Simulation summary

Formula & System & Functional & Remark & Quadrupole coupling C_Q of ¹⁷O [MHz] & Field-gradient asymmetry η \\
\hline
a-InGaZnO4 (low density, 5.24 g/cc) & O atom (bonded to 1 Ga and 2 Zn; 3.25 Å from the defect) at interstitial H (charge +1; as a hydroxyl; nearest metals Ga at 2.4 Å, Zn at 2.5 Å, Ga at 2.7 Å, Ga at 3.4 Å and Zn at 3.5 Å) & r2SCAN & such values missed their lab check; a learned potential made the glass & 5.07 & 0.13 \\
a-InGaZnO (In:Ga:Zn = 1:1:2) & O atom (bonded to 1 In and 3 Zn; 2.63 Å from the defect) at an O vacancy holding one H (charge +1; as H on metal; the missing O was bonded to 1 In and 2 Zn; nearest metals Zn at 1.8 Å, In at 2.0 Å, Zn at 2.8 Å, Zn at 2.9 Å and Zn at 3.0 Å) & r2SCAN & such values missed their lab check; a learned potential made the glass; the sign means little, as η is near 1 & 1.73 & 0.92 \\